Calculated properties

compound & symmetry & functional & formation energy [eV per atom] \\
\hline
Pd5Ag2S & I4mm, no. 107 & PBEsol & -0.09 \\